Computed values

- Co2HfSi2 [I4/mmm], +1.5% biaxial strain in the (100) plane: PBEsol electron-phonon coupling strength λ 0.222, mean free path of electrons at 300 K 10.03 nm
- L21 AlFe2Ta: HSE12s calculated VBM–CBM gap 1.89 eV
- cubic InAgAuMg [F-43m]: PBEsol elastic constant C44 51.62 GPa, Drude plasma energy ħω_p averaged over directions 7.653 eV, (ρλ)_avg over directions 11.30 10⁻¹⁶ Ω m², Hill-averaged Poisson ratio 0.397
- tetragonal Zn2Pb3Te5 [I-4m2]: r2SCAN (remark: without LO-TO splitting) maximum zone-center phonon frequency (no LO-TO splitting) 168 cm⁻¹
- tetragonal RhMnCaP2 [I-4m2], uniaxial [100] strain of -1%: r2SCAN (remark: without LO-TO splitting) maximum zone-center phonon frequency (no LO-TO splitting) 397 cm⁻¹
- tetragonal Au2RuOs3Sc6 [I4mm]: r2SCAN volume per atom 17.3 Å^3/atom
- rhombohedral Sn2InNi3 [R32]: r2SCAN (remark: doubtful) ΔH_mix relative to NiSn (P63/mmc) and NiIn (P63/mmc) -8.280 meV atom⁻¹
- hexagonal Ti2S [P63/mmc]: r2SCAN ρλ along the c-axis 30.00 10⁻¹⁶ Ω m²